First-principles data

crystal & case & functional & remark & result \\
\hline
amorphous InGaZnO4 (cooled at 3 K/ps) & O atom (neighbours Ga at 1.86 Å (which has 4 O), In at 2.06 Å (5 O), In at 2.20 Å (5 O)), defect-free, quenched sample 2, rearranged to a lower form, 1 eV broadening, energy scale calibrated to ZnO's measured peak & r²SCAN with a full core hole & not checked against measurements; a learned potential made the glass & peak cross-section of the O K-edge absorption (1st of 2 peaks) 0.80 Mb; peak cross-section of the O K-edge absorption (2nd of 2 peaks) 1.02 Mb \\
amorphous In-Ga-Zn oxide (In:Ga:Zn = 3:1:2) & O atom (neighbours Ga at 1.86 Å (which has 5 O), Zn at 1.98 Å (4 O), Zn at 2.16 Å (5 O), In at 2.21 Å (5 O)), defect-free, quenched sample 2, 1 eV broadening, energy scale calibrated to ZnO's measured peak & r²SCAN with a full core hole & not checked against measurements; a learned potential made the glass & peak cross-section of the O K-edge absorption (1st of 4 peaks) 1.22 Mb; peak cross-section of the O K-edge absorption (2nd of 4 peaks) 0.71 Mb; peak cross-section of the O K-edge absorption (3rd of 4 peaks) 0.77 Mb; peak cross-section of the O K-edge absorption (4th of 4 peaks) 0.35 Mb \\